Calculated properties

According to PBEsol, quasi-harmonic to first order, triclinic PbSr₂Na₂O₅ (P-1, #2) has a direction-averaged linear CTE at room temperature from PBEsol of 15.9 ppm/K, a mean linear CTE (300–1000 K, PBEsol) of 17.2 ppm/K, an average Grüneisen parameter at room temperature (PBEsol) of 1.42 and a PBEsol temperature derivative of pressure at constant volume at room temperature of 3.50 MPa/K. At the r2SCAN+rVV10 level, tetragonal Th₂N₂ClF (P4/nmm, #129) shows a net magnetization of 0.00 Bohr magnetons per atom. At the HSE level, triclinic AlInRb₂F₆ (P-1, #2) shows a computed Eg (direct) of 5.37 eV. According to r²SCAN, YThPt2Ge4 (Immm) has a net magnetization of 0.00 Bohr magnetons per atom. According to r²SCAN, B20 RhSi (P213) has a ħω_p (minimum over directions) of 1.44 eV, a maximum directional plasma frequency ωp,max of 1.44 eV, an rms group velocity of electrons at the Fermi energy of 2.85 10⁵ m/s, a resistivity–MFP product of 77.2 10⁻¹⁶ Ω m², a resistivity times electron mean free path along the axis where the product is smallest of 77.2 10⁻¹⁶ Ω m² and a resistivity scaling figure of merit ρ0 × λ (worst axis) of 77.2 10⁻¹⁶ Ω m². At the rev-vdW-DF2 level, triclinic HgPSe₂S (P-1, #2) shows a cell volume per atom of 24.7 Å^3/atom. According to HSE, cubic ScNaO₂ (Fd-3m, #227) has a computed Eg (direct) of 5.36 eV. At the r2SCAN+rVV10 level, Rb8Ag2PbBi5 (P1) shows a mass per unit volume of 5.47 g/cm^3, a cohesive energy of 2.19 eV per atom and an electronic density of states at the Fermi level N(EF) of 0.19 per eV per atom. According to r²SCAN, hexagonal Hg₂Sr (P6/mmm, #191) has a computed band-gap energy of 0.00 eV. According to r²SCAN, cubic PaN₂ (Fm-3m, #225) has a ΔHf of -1.42 eV per atom. At the HSE level, orthorhombic ScZnRbTe₃ (Cmcm, #63) shows a computed Eg (direct) of 1.72 eV. At the HSE level, trigonal Ce₂ON₂ (P-3m1, #164) shows a computed Eg (direct) of 2.25 eV.